First-principles data

Formula & Symmetry & System & Method & Remark & Result \\
\hline
Cd$_5$BeS$_3$Se$_3$ & P3m1, trigonal & - & PBE+rVV10L & - & CBM effective mass 0.11 m_e \\
GaAlNBi & Pmm2, orthorhombic & - & rSCAN & doubtful & near-Fermi-level density of states (DOS, window half-width ≈ 0.2 eV) 0.309 states/eV per atom \\
InGa$_2$Al$_3$Sb$_6$ & P31m, trigonal & - & PBE & doubtful: the gap is so narrow that the bands may be inverted & reciprocal of the direction-averaged inverse hole effective mass 0.071 m_e \\
Fe$_7$W & Im$\bar{3}$m, cubic & - & PBEsol & - & magnetic moment 1.7 μB per atom \\
SrCr$_2$Ta$_2$O$_9$ & Aea2, orthorhombic & - & PBE+U & - & E$_f$ -2.9 eV atom⁻¹ \\
HfSn3O8 & Cmmm & at 3 GPa & r2SCAN & - & calculated minimum direct band gap 1.806 eV \\
PdNiAg2 & Pmmm & +1.6% biaxial strain in the (010) plane, other dimensions held & PBE & - & near-Fermi-level density of states (DOS, window half-width ≈ 0.2 eV) 1.018 states/eV per atom; spin polarization P close to the Fermi level -59.97 %; highest spin magnetic moment among all atomic sites 0.475 Bohr magnetons; E(ε) − E(0) 6.292 meV atom⁻¹; mean in-plane normal stress in the tension-positive convention 3.901 GPa \\
MnPtGa & P6$_3$/mmc, hexagonal & +1% axial strain in the [1$\bar{1}$00] direction & PBEsol & - & mean strain normal to the load axis -0.378 % \\
Ta$_5$V$_2$C$_6$Si & R3m, rhombohedral & under biaxial strain of +2% in the (0001) plane & r2SCAN & - & calculated band-gap energy 0.0 eV \\
Sc$_3$FeBC$_3$ & Cm, monoclinic & - & LDA & - & magnetic moment 0.1 μB per atom \\
TiTaNb$_2$N$_4$ & P2/m, monoclinic & at 2.5 gigapascals & LAK & - & volume 11 Å³ per atom \\
Co$_3$Fe$_2$Ni$_5$ & P4/mmm, tetragonal & - & PBEsol & - & near-Fermi-level density of states (DOS, window half-width ≈ 0.2 eV) 1.396 states/eV per atom; spin polarization P close to the Fermi level -78.00 %; highest spin magnetic moment among all atomic sites 2.794 Bohr magnetons \\
In$_3$GaSe$_3$S & P3m1, trigonal & - & LDA & doubtful: it includes the strain energy of another functional's geometry & E$_f$ -0.5 eV atom⁻¹ \\
Ga2AlP2Sb & Imm2 & -1.5% biaxial strain in the (001) plane & PBEsol & - & maximum first-shell Ga–neighbour separation r$_{max}$ 2.568 angstrom; ε$_⊥$ (normal to the (001) plane) 1.395 % \\
Hg$_2$MgZn$_3$Se$_6$ & Cm, monoclinic & - & PBE & - & calculated band-gap energy 0.6 eV \\
AgInSn & Amm2, orthorhombic & - & PBE & - & mean Fermi speed 11.13 10⁵ m/s \\
V$_4$CN$_3$ & P3m1, trigonal & at 3 gigapascals & PBE & - & near-Fermi-level density of states (DOS, window half-width ≈ 0.2 eV) 0.733 states/eV per atom \\
LiGaAsCl & I212121 & - & rSCAN & - & reciprocal of the direction-averaged inverse hole effective mass 0.760 m_e \\
Mg$_2$SSe & R$\bar{3}$m, rhombohedral & - & SevenNet-0 (machine-learned potential) & - & Voigt–Reuss–Hill shear modulus 31.51 GPa; Hill Young's modulus E$_H$ 81.97 GPa; c$_{11}$ 114.4 GPa; c$_{12}$ 49.08 GPa; c$_{13}$ 43.15 GPa; c$_{33}$ 118.1 GPa \\
V2S3Se & P3m1 & - & PBE+D3(BJ) & - & magnetic moment 0.3 μB per atom \\
TaW$_2$N$_3$ & P$\bar{6}$2c, hexagonal & under biaxial strain of +2.4% in the (0001) plane & PBEsol & - & calculated band-gap energy 0.0 eV \\
Ge9Si & I-4m2 & +2.4% biaxial strain in the (001) plane & PBEsol & - & volume 23 Å³ per atom \\
Ta$_3$NbCr$_2$N$_6$ & Pm, monoclinic & ferromagnetic order & r2SCAN & - & near-Fermi-level density of states (DOS, window half-width ≈ 0.4 eV) 0.370 states/eV per atom; spin polarization P close to the Fermi level 59.86 %; highest spin magnetic moment among all atomic sites 1.957 Bohr magnetons \\
Ruddlesden-Popper distrontium stannate & I4/mmm, tetragonal & - & mBJ & - & CBM effective mass 0.45 m_e \\